Compound & Space group & Method & Remark & E$_{form}$ [eV atom⁻¹] & measured \\
\hline
CrNi5 & Cmmm & r2SCAN+rVV10 & - & 0.03 & - \\
PtPdTe$_{3}$S & P3m1, no. 156 & PET-OMat-S (machine-learned potential) & doubtful: it includes the strain energy of another functional's geometry & -0.32 & - \\
CdAlSbTe & R3m, no. 160 & PBEsol & - & -0.24 & - \\
Sn3STe2Se3 & P1 & HSE06+D3(BJ) & - & -0.36 & - \\
Mg$_{2}$MnHgTe$_{4}$ & P3m1, no. 156 & HSE06 & not the ground state & -0.77 & - \\
Ta$_{8}$CoSi$_{3}$ & P422, no. 89 & HSE06 & - & -0.55 & - \\
Si$_{6}$C$_{3}$SnGe$_{2}$ & Fmm2, no. 42 & r2SCAN & - & 0.37 & - \\
stannic oxide (SnO$_{2}$) & Pmn2$_{1}$, no. 31 & MACE-MPA-0+D3(BJ) (machine-learned potential) & - & -1.80 & SnO2 (tetragonal, P42/mnm): formation enthalpy -580.7 kJ/mol (298 K) \\
Sr$_{2}$AgCuSe$_{4}$ & C2/m, no. 12 & WC & doubtful: it includes the strain energy of another functional's geometry & -0.94 & - \\
Sr$_{2}$ScSbO$_{6}$ & C2/m, no. 12 & optB88-vdW & - & -3.08 & - \\
Pb7SnS8 & P4/mmm & rVV10 & doubtful: it includes the strain energy of another functional's geometry & -0.66 & - \\
ordered Sr$_{0.5}$Ca$_{0.5}$O & R$\bar{3}$m, no. 166 & r2SCAN & - & -3.07 & - \\
ordered InGa$_{0.5}$Al$_{0.5}$O$_{3}$ & P$\bar{6}$m2, no. 187 & r2SCAN+rVV10 & doubtful: it includes the strain energy of another functional's geometry & -2.35 & - \\
AuSi$_{2}$P$_{3}$ & Imm2, no. 44 & PET-OMat-S+D3(BJ) (machine-learned potential) & - & -0.14 & - \\
Li$_{3}$SbSe$_{4}$ & I$\bar{4}$2m, no. 121 & HSE06 & - & -0.87 & - \\
MgCu$_{2}$SnSe$_{3}$Te & Cm, no. 8 & PBEsol & - & -0.42 & - \\
MgHg2MnTe4 & P-4m2 & HSE06 & not the ground state & -0.58 & - \\
ordered In$_{0.8}$Al$_{0.2}$As$_{0.6}$Sb$_{0.4}$ & R3m, no. 160 & r2SCAN & - & -0.31 & - \\
Ba$_{3}$GeO & Imma, no. 74 & r2SCAN & - & -1.51 & - \\
ScRhNi$_{2}$ & P4/mmm, no. 123 & HSE06 & doubtful: it relaxed to a cell whose proportions differ from the given one's by over 8% & -0.66 & - \\
AgCuSn$_{2}$ & P4/mmm, no. 123 & LDA & - & 0.17 & - \\
Au$_{3}$InSb$_{2}$ & I4/mmm, no. 139 & HSE06 & doubtful: it includes the strain energy of another functional's geometry & -0.06 & - \\
KNa$_{2}$CaH$_{5}$ & Immm, no. 71 & r2SCAN & - & -0.33 & - \\
ordered Ba$_{0.5}$Sr$_{0.5}$SO$_{4}$ & R$\bar{3}$, no. 148 & r2SCAN & - & -2.41 & - \\